Calculated properties

| Compound | Symmetry | Method | Ta–O nearest-neighbor distance [Å] | Ba–O nearest-neighbor distance [Å] |
|---|---|---|---|---|
| Ba3Ta2O7 | I4/mmm | DFT-r2SCAN | 2.04 | 2.68 |